{"formula": "BaSrAu2Sn", "sg": "C2, monoclinic", "xc": "r2SCAN", "ρ_calc [g/cm^3]": 8.444, "mean nearest-neighbor separation [angstrom]": 3.066, "average bond length from Ba to its 15 closest atoms [angstrom]": 3.688, "average bond length from Sr to its 15 closest atoms [angstrom]": 3.683}
{"formula": "AlIn2Sb3", "sg": "Imm2, orthorhombic", "xc": "PBEsol", "ρ_calc [g/cm^3]": 6.699, "mean nearest-neighbor separation [angstrom]": 2.932, "lattice constant a [angstrom]": 5.924, "b lattice parameter [angstrom]": 34.32, "lattice constant c [angstrom]": 6.066, "average bond length from In to its 8 closest atoms [angstrom]": 3.155}
{"formula": "K2Na2OBr2", "sg": "I4/mmm", "xc": "PBEsol", "ρ_calc [g/cm^3]": 2.568, "mean nearest-neighbor separation [angstrom]": 2.490, "lattice constant a [angstrom]": 5.187, "lattice constant c [angstrom]": 14.42, "⟨d_NN⟩ for K [angstrom]": 2.593, "⟨d_NN⟩ for Na [angstrom]": 2.207}
{"formula": "Hf3Nb3SnSi", "sg": "R-3, rhombohedral", "xc": "r2SCAN", "ρ_calc [g/cm^3]": 10.49, "mean nearest-neighbor separation [angstrom]": 2.664, "lattice constant a [angstrom]": 7.570, "lattice constant c [angstrom]": 18.39, "average bond length from Si to its 12 closest atoms [angstrom]": 2.977, "average bond length from Sn to its 12 closest atoms [angstrom]": 2.995}
{"formula": "Cd4MgZn3O8", "sg": "P1, triclinic", "xc": "r2SCAN", "ρ_calc [g/cm^3]": 5.941, "mean nearest-neighbor separation [angstrom]": 2.027, "lattice constant a [angstrom]": 5.871, "b lattice parameter [angstrom]": 6.737, "lattice constant c [angstrom]": 6.858, "average bond length from Zn to its 4 closest atoms [angstrom]": 1.986}
{"formula": "Mo3Se4Te2", "sg": "Cm, monoclinic", "xc": "r2SCAN+rVV10", "ρ_calc [g/cm^3]": 7.097, "mean nearest-neighbor separation [angstrom]": 2.570, "lattice constant a [angstrom]": 13.65, "b lattice parameter [angstrom]": 3.386, "lattice constant c [angstrom]": 10.36, "lattice angle β of the conventional cell [°]": 122.9}
{"formula": "SrCa3Pd4Cu2Ge6", "sg": "Cm, monoclinic", "xc": "r2SCAN", "ρ_calc [g/cm^3]": 6.288, "mean nearest-neighbor separation [angstrom]": 2.613, "lattice constant a [angstrom]": 8.656, "b lattice parameter [angstrom]": 8.510, "lattice constant c [angstrom]": 8.845, "lattice angle β of the conventional cell [°]": 104.1}
{"formula": "HfZrV2C3N", "sg": "P2/m, monoclinic", "xc": "r2SCAN", "ρ_calc [g/cm^3]": 8.233, "mean nearest-neighbor separation [angstrom]": 2.160, "lattice constant a [angstrom]": 5.453, "b lattice parameter [angstrom]": 3.147, "lattice constant c [angstrom]": 10.08, "lattice angle β of the conventional cell [°]": 100.4}